| crystal | case | method | remark | result |
|---|---|---|---|---|
| SiGe (space group F-43m) doped with 3.7×10²⁰ cm⁻³ B occupying 1.56% of the Si sublattice | non-SOC calculation, ordered alloy host at its undoped r2SCAN lattice constants, periodic neutral impurity array | LAK on r2SCAN geometries | not checked against measurements | computed band gap of the undoped host 1.111 eV |
| hexagonal SiC (4H, P6₃mc) with 3.0×10²¹ P atoms/cm³ occupying 6.25% of the Si positions | periodically repeated neutral dopants, k site coordinated by 4 C, r2SCAN lattice constants of the pristine host, site symmetry 3m, no SOC | HSE06 on r2SCAN geometries | not checked against measurements | computed band gap of the undoped host 3.137 eV |
| ZnO (P63mc) with Se on 2.78% of the O sites (1.2×10²¹ cm⁻³) | periodic array of neutral dopants, at the undoped r2SCAN lattice, no spin-orbit coupling | LAK on r2SCAN geometries | not checked against measurements | computed band gap of the undoped host 1.465 eV; computed gap between the doped cell's filled and empty bands (at the sampled k-points) 1.346 eV |
| diamond-structure Si (Fd-3m) in which Sn replaces 1.56% of the atoms (N_Sn = 7.7×10²⁰ cm⁻³) | periodic dopants in the neutral charge state, lattice vectors of the r2SCAN-relaxed undoped host, spin-orbit effects omitted | LAK on r2SCAN geometries | not checked against measurements | computed band gap of the undoped host 1.137 eV; computed gap between the doped cell's filled and empty bands (at the sampled k-points) 1.092 eV |
| P63mc GaN containing 2.7×10²¹ cm⁻³ of Be_Ga substitutional defects (6.25% of Ga sites) | periodic dopants in the neutral charge state, lattice vectors of the r2SCAN-relaxed undoped host, spin-orbit effects omitted | r2SCAN meta-GGA | not checked against measurements | computed band gap of the undoped host 2.327 eV |
| Si3Ge in the P-4m2 structure with 1.56% substitution of Ge by B (1.9×10²⁰ cm⁻³) | non-SOC calculation, ordered alloy host at its undoped r2SCAN lattice constants, periodic neutral impurity array | r2SCAN meta-GGA | not checked against measurements | computed band gap of the undoped host 0.553 eV |
| 2H-MoSe2 (P63/mmc) with Nb on 2% of the Mo sites (3.2×10²⁰ cm⁻³) | bulk layered crystal, periodic array of neutral dopants, at the undoped r2SCAN+rVV10 lattice, no spin-orbit coupling | TASK on r2SCAN+rVV10 geometries | not checked against measurements | computed band gap of the undoped host 1.223 eV |
| S-doped β-Ga2O3 (C2/m, 2.78% of O sites substituted, 1.6×10²¹ cm⁻³) | periodic array of neutral dopants, site beside 3 Ga (1 of them tetrahedral), at the undoped r2SCAN lattice, no spin-orbit coupling | TASK on r2SCAN geometries | not checked against measurements | computed band gap of the undoped host 4.058 eV; computed gap between the doped cell's filled and empty bands (at the sampled k-points) 3.670 eV |
| β-Ga2O3 (C2/m) with Mo on 1.67% of the Ga sites (6.3×10²⁰ cm⁻³) | periodic array of neutral dopants, site beside 6 O, at the undoped r2SCAN lattice, no spin-orbit coupling | LAK on r2SCAN geometries | not checked against measurements | computed band gap of the undoped host 3.245 eV |
| P6₃mc phase of ZnO with 2.08% of its zinc atoms replaced by aluminum (8.8×10²⁰ cm⁻³) | periodic dopants in the neutral charge state, lattice vectors of the r2SCAN-relaxed undoped host, spin-orbit effects omitted | TASK on r2SCAN geometries | not checked against measurements | computed band gap of the undoped host 2.066 eV |
| 3C-SiC (space group F-43m) with 0.926% of the Si atoms replaced by Ga (4.5×10²⁰ cm⁻³) | periodic dopants in the neutral charge state, lattice vectors of the r2SCAN-relaxed undoped host, spin-orbit effects omitted | LAK on r2SCAN geometries | not checked against measurements | computed band gap of the undoped host 2.135 eV |
| P-4m2 Si3Ge doped with 1.5×10²¹ cm⁻³ B (4.17% of the Si sites) | ordered alloy, periodic array of neutral dopants, site beside 4 Si, at the undoped r2SCAN lattice, site symmetry -42m, no spin-orbit coupling | LAK on r2SCAN geometries | not checked against measurements | computed band gap of the undoped host 0.929 eV |
| 2H-MoSe2 (P63/mmc) with N on 2.08% of the Se sites (6.7×10²⁰ cm⁻³) | bulk layered crystal, periodic array of neutral dopants, at the undoped r2SCAN+rVV10 lattice, no spin-orbit coupling | LAK on r2SCAN+rVV10 geometries | not checked against measurements | computed band gap of the undoped host 1.063 eV |
| β-Ga2O3 (C2/m) with Nb on 4.17% of the Ga sites (1.6×10²¹ cm⁻³) | periodic array of neutral dopants, site beside 6 O, at the undoped r2SCAN lattice, site symmetry m, no spin-orbit coupling | HSE06 on r2SCAN geometries | not checked against measurements | computed band gap of the undoped host 4.149 eV |
| Nb-doped β-Ga2O3 (C2/m, 8.33% of Ga sites substituted, 3.2×10²¹ cm⁻³) | ordered neutral dopants, site CN = 6 (O neighbors), undoped-host lattice (r2SCAN), site sym. m, w/o SOC | HSE06 on r2SCAN geometries | not checked against measurements | computed band gap of the undoped host 4.151 eV |
| Ia-3 In2O3 with 9.5×10²⁰ W atoms/cm³ occupying 3.12% of the In positions | periodically repeated neutral dopants, site with 6 O neighbors and point symmetry 2, r2SCAN lattice constants of the pristine host, no SOC | HSE06 on r2SCAN geometries | not checked against measurements | computed band gap of the undoped host 2.587 eV |